{"compound": "cubic Fe2MnGa", "space_group": "Fm-3m, No. 225", "method": "B3LYP", "remark": "in its own antiferromagnetic order", "total magnetic moment per atom [Bohr magnetons per atom]": 0.00}
{"compound": "SrFe2As2", "space_group": "I4/mmm", "method": "BEEF-vdW", "remark": "in its own antiferromagnetic order", "total magnetic moment per atom [Bohr magnetons per atom]": 0.00}
{"compound": "Ni2VGa", "space_group": "Fm-3m", "method": "vdW-DF-cx", "total magnetic moment per atom [Bohr magnetons per atom]": 0.00}
{"compound": "orthorhombic PbFeO(BO3)", "space_group": "Pnma, No. 62", "method": "revPBE", "remark": "in its own antiferromagnetic order", "total magnetic moment per atom [Bohr magnetons per atom]": 0.00}